DFT-PBEsol gives a neutral V_Si center (next to 1 Ge, 3 Hf, 4 Si and 2 Ti) in GeHf₂Si₇Ti₂ (#5) (24-atom cell, from the pure elements) a defect formation energy of 2.71 eV.
DFT-r2SCAN predicts that Mn8Co (I4/mmm) (remark: not the ground state; doubtful) has a lowest zone-center optical phonon frequency (negative if imaginary) of 122.6 cm^-1.
DFT-r2SCAN gives C₂N₃NbZr₄ (#160) an E_form of -1.45 eV/atom.
EAM (force field) predicts that Pd4Au3Al (I4/mmm) (remark: doubtful: it relaxed to a cell whose proportions differ from the given one's by over 8%) has a bulk modulus B_0 of 161 GPa.